{"compound": "monoclinic Ti3CO", "space_group": "C2/c", "method": "r²SCAN", "bulk modulus B0 [GPa]": 187}
{"compound": "orthorhombic ordered Hf0.125Zr0.875", "space_group": "Immm", "method": "r²SCAN", "bulk modulus B0 [GPa]": 96}